DFT results

According to DFT (LDA), perovskite BaSnO3 ((110) film at -2% biaxial strain, space group Imma, pseudocubic axes a ≤ b) (remark: not checked against measurements; functionals give different space groups) has a lattice constant a of 4.077 Å, a lattice constant b of 4.077 Å, a lattice constant c of 4.003 Å, a volume per formula unit of 66.50 Å³, a mean bond angle at the anions that join octahedra of 171.9 degrees and a largest deviation of a cell angle from 90° of 2.0 degrees.